First-principles data

A top Cu atom (originally bonded to 3 Br) carrying 1 TMEDA (TMEDA = tetramethylethylenediamine) on (110) CuBr surface (surface unit cell of 1.78 nm²) was studied in r2SCAN+rVV10 (remark: the whole slab distorted, so it may not be the real surface), where its Bader net atomic charge (NAC) of Cu equals 0.61 e, its total Bader charge of the ligands equals 0.15 e, its Cu atom outward displacement equals 1.61 Å, its shortest Cu–surface bond length equals 2.41 Å and its number of surface atoms still bonded to the Cu atom equals 2.